DFT results

WOCl2 [C2/m] by r2SCAN+rVV10 => mean bond length between the W site and its 2 nearest neighbours 1.894 angstrom